formula  case  method  remark  result
Ge dangling-bond defect of the Ge_2O≡Ge type near the interface of GeO₂ on Ge(001)  0.8 Å into the Ge from interface 1, Fermi level at the VBM of Ge, against H2 molecules  r2SCAN  one site in one model; not checked against measurements  formation energy in charge state +1, referenced to the H-passivated site 0.89 eV; formation energy in charge state 0, referenced to the H-passivated site 0.64 eV; formation energy in charge state -1, referenced to the H-passivated site 0.69 eV
dangling bond of Si3≡Si• type near the Si(001)/HfO₂ interface  0.7 Å into the Si from interface 2, the lower (001) face of Si against HfO2, Fermi level at the VBM of Si, against H2 molecules  HISS  one site in one model; not checked against measurements  formation energy in charge state +1, referenced to the H-passivated site 1.21 eV; formation energy in charge state 0, referenced to the H-passivated site 1.24 eV; formation energy in charge state -1, referenced to the H-passivated site 1.55 eV
Si dangling-bond defect of the Si_2O≡Si type near the interface of HfSiO₄ on Si(001)  0.7 Å into the Si from interface 1, the upper (001) face of Si against HfSiO4, Fermi level at the VBM of Si, against H2 molecules  HISS  one site in one model; not checked against measurements  formation energy in charge state +1, referenced to the H-passivated site 0.86 eV; formation energy in charge state 0, referenced to the H-passivated site 1.36 eV; formation energy in charge state -1, referenced to the H-passivated site 2.75 eV
dangling bond of Ge3≡Ge• type near the Ge(001)/HfO₂ interface  0.6 Å into the Ge from interface 2, the lower (001) face of Ge against HfO2, Fermi level at the VBM of Ge, against H2 molecules  HISS  one site in one model; not checked against measurements  formation energy in charge state +1, referenced to the H-passivated site 1.10 eV; formation energy in charge state 0, referenced to the H-passivated site 0.94 eV; formation energy in charge state -1, referenced to the H-passivated site 1.19 eV
O dangling bond (backed by one Si) near the interface of SiO2 on Si(001) under 1.5% biaxial tension  5.4 Å into the amorphous SiO2 from interface 1, Fermi level at the VBM of Si, against H2 molecules  HSE06  one site in one model; not checked against measurements  formation energy in charge state 0, referenced to the H-passivated site 3.12 eV; formation energy in charge state -1, referenced to the H-passivated site 2.94 eV
Ge dangling bond backed by two Ge atoms and one Si atom near the interface of SiO₂ on Si₀.₂₅Ge₀.₇₅(001) at its own lattice constant  0.5 Å into the Si0.25Ge0.75 from interface 2, Fermi level at the VBM of Si0.25Ge0.75, against H2 molecules  HSE06  one site in one model; not checked against measurements  formation energy in charge state +1, referenced to the H-passivated site 1.32 eV; formation energy in charge state 0, referenced to the H-passivated site 0.91 eV; formation energy in charge state -1, referenced to the H-passivated site 1.25 eV
a C dangling bond (backed by three Si) near the interface of nitrided SiO2 on 4H-SiC(11-20)  0.8 Å into the 4H-SiC from interface 1, Fermi level at the VBM of 4H-SiC, against H2 molecules  r2SCAN  one site in one model; not checked against measurements  formation energy in charge state 0, referenced to the H-passivated site 2.12 eV; formation energy in charge state -1, referenced to the H-passivated site 3.34 eV
threefold-coordinated N with a dangling bond (bonded to three Ga) near Si₃N₄/Al₀.₂₅Ga₀.₇₅N interfaces on polar Al₀.₂₅Ga₀.₇₅N faces  1.0 Å into the Al0.25Ga0.75N from interface 2, the N face, (000-1), of Al0.25Ga0.75N against Si3N4, Fermi level at the VBM of Al0.25Ga0.75N, against H2 molecules  r2SCAN  one site in one model; not checked against measurements  formation energy in charge state 0, referenced to the H-passivated site 2.27 eV; formation energy in charge state -1, referenced to the H-passivated site 3.39 eV
a Si dangling bond (backed by two Si and one Ge) near the interface of HfO2/SiO2 on Si0.5Ge0.5(001) strained to Si  0.6 Å into the Si0.5Ge0.5 from interface 4, the lower (001) face of Si0.5Ge0.5 against SiO2, Fermi level at the VBM of Si0.5Ge0.5, against H2 molecules  r2SCAN  one site in one model; not checked against measurements  formation energy in charge state 0, referenced to the H-passivated site 0.99 eV; formation energy in charge state -1, referenced to the H-passivated site 1.07 eV
dangling bond on an As atom bonded to one Al, one Ga and one In, near the interface of Al₂O₃ with As-terminated In₀.₅Ga₀.₅As(001)  0.8 Å into the In0.5Ga0.5As from interface 2, the lower As-terminated (001) face of In0.5Ga0.5As against Al2O3, Fermi level at the VBM of In0.5Ga0.5As, against H2 molecules  HSE06  one site in one model; the defect moves or rebonds away from this site; not checked against measurements  formation energy in charge state +1, referenced to the H-passivated site -0.21 eV
unsaturated bond on a Ga atom bonded to three N atoms, close to the interface of Si₃N₄ on the polar faces of GaN  0.6 Å into the GaN from interface 1, the Ga face, (0001), of GaN against Si3N4, Fermi level at the VBM of GaN, against H2 molecules  HSE06  one site in one model; the defect moves or rebonds away from this site; not checked against measurements  formation energy in charge state -1, referenced to the H-passivated site 3.44 eV
near-interface Ge dangling-bond defect backed by one Ge and two Si at SiO₂ on relaxed Si₀.₅Ge₀.₅(001)  1.4 Å into the Si0.5Ge0.5 from interface 1, Fermi level at the VBM of Si0.5Ge0.5, against H2 molecules  r2SCAN  one site in one model; not checked against measurements  formation energy in charge state +1, referenced to the H-passivated site 0.98 eV; formation energy in charge state 0, referenced to the H-passivated site 0.75 eV; formation energy in charge state -1, referenced to the H-passivated site 1.13 eV